Computed values

Within r²SCAN, Si4U2W3 (P21/c) is found to have a C46 of -3.5 GPa.